Simulation summary

We ran DFT-LDA on monoclinic Au2 Ba1 S3 Se1 Si1 [No. 5] (ordered, space group C2, 40% unlike pairs) (remark: doubtful: it includes the strain energy of another functional's geometry) and found that its energy of formation is -0.85 eV/atom.

When NiPd3Ge4 [Pm] is calculated with r²SCAN, the energy of formation is -0.37 eV/atom.

We ran MACE-MPA-0+D3(BJ) (machine-learned potential) on monoclinic C3H5AuClN [No. 11] and found that its energy of formation is -0.21 eV/atom.

When monoclinic Na2 Sb1 Sc1 Te4 [No. 10] is calculated with GGA-PBEsol, the energy of formation is -0.81 eV/atom.

When tetragonal Fe1 Pt1 Sc4 [No. 123] is calculated with GGA-PBEsol, the energy of formation is -0.43 eV/atom.

When tetragonal Ag5 Li4 [No. 139] is calculated with GGA-PBEsol, the energy of formation is -0.04 eV/atom.

We ran MACE-MPA-0 (machine-learned potential) on rhombohedral Bi1 O2 Yb1 [No. 166] and found that its energy of formation is -2.13 eV/atom.

When rhombohedral Al1 Ga3 Te6 [No. 148] is calculated with MACE-MPA-0 (machine-learned potential), the energy of formation is -0.21 eV/atom.